Computed values

Calculations on Cs2HfF6 [P-3m1] with r²SCAN0 yield a net magnetic moment μ of 0.00 Bohr magnetons per atom.
Calculations on GeSiH₆Br₂ [P-1] with r²SCAN+D4 yield a volume of 17.4 Å³ per atom.
Calculations on Ti2ReNi9 [R-3m] with r2SCAN yield a density ρ of 9.83 g/cc, an E_hull (compound itself excluded from the hull) of 43 meV atom⁻¹, a cohesive energy of 5.18 eV atom⁻¹ and a density of states at the Fermi energy of 0.60 per eV per atom.
With r2SCAN, we obtain for Ra₃Ba₂Zr₃O₁₁ [P4/mmm] a density ρ of 7.26 g/cc, an E_hull (compound itself excluded from the hull) of 3 meV atom⁻¹ and a cohesive energy of 6.36 eV atom⁻¹.